Calculated properties

Nb2Se9 (P-1)
functional: hybrid DFT (HSE06)
calculated least direct gap: 1.52 eV

Nb3C2Se (P-6m2)
functional: a learned potential, on a structure that the potential relaxed and DFT didn't
volume by a learned potential, on a structure that it relaxed and DFT didn't: 13.03 Å³ per atom
formation energy by a learned potential, on a structure that it relaxed and DFT didn't: -0.691 eV per atom
energy above rivals by a learned potential, on a structure that it relaxed and DFT didn't: 127 meV per atom